At the r2SCAN+rVV10 level, a LaInSe₂(210) slab [Fd3̄m] (remark: perhaps lowered by a distortion) shows a γ_surf of 0.54 J m-2.
At the r2SCAN meta-GGA level, Ta₇Fe₉Sb₈ [P4̄2m] shows a computed min. direct gap of 0.31 eV.
In the lab, Co (β (HCP), P63/mmc) shows a mean surface energy of 2.1 J/m². At the r2SCAN meta-GGA level, the (20-21) surface of hcp Co [P63/mmc] shows a γ_surf of 2.53 J m-2.
According to r2SCANh, Ga2Se5 [I4/m] has a computed band gap of 2.41 eV.